With DFT (r2SCAN), we obtain for YCoGa3Ge in Cmcm a formation energy of -0.45 eV/atom. With DFT (r2SCAN), we obtain for Ho₃Co₂Al₅ in P4/mbm a formation energy of -0.51 eV/atom. Calculations on Li3Ca2SbO6 in Fddd with DFT (r2SCAN) yield a formation energy of -2.39 eV/atom. With DFT (r2SCAN), we obtain for Ho₃ScO₆ in R3̄ a formation energy of -3.93 eV/atom. Calculations on CaB₂C₆ in P6/mmm with r2SCAN+rVV10 yield a formation energy of -0.21 eV/atom. Calculations on Fe₃GaSi₂ in P6/mmm with DFT (r2SCAN) yield a formation energy of -0.21 eV/atom. Calculations on SrNb2O6 in C2221 with DFT (r2SCAN) yield a formation energy of -3.08 eV/atom. Calculations on Y₂Co₂Zn in Immm with DFT (r2SCAN) yield a formation energy of -0.18 eV/atom. Calculations on Zr3Ag4Zn2 in Cccm with r2SCAN+rVV10 yield a formation energy of -0.16 eV/atom. With DFT (r2SCAN), we obtain for K₂Ta₃Cl₉ in C2/m a formation energy of -1.75 eV/atom. With r2SCAN+rVV10, we obtain for AgIn2PSe2 in I-4m2 a formation energy of -0.44 eV/atom. With DFT (r2SCAN), we obtain for KAg3Zn2 in Cmcm a formation energy of -0.06 eV/atom. Calculations on Ni₂CoO₄ spinel in Fd3̄m with DFT (r2SCAN) yield a formation energy of -1.23 eV/atom. With DFT (r2SCAN), we obtain for Ag₃Al₅ in Cm a formation energy of -0.02 eV/atom. With rev-vdW-DF2, we obtain for BiPd₂Te₂ in P6₃/mmc a formation energy of -0.32 eV/atom. Calculations on Li4Sn3O8 in R-3m with hybrid DFT (HSE06) yield a formation energy of -1.74 eV/atom.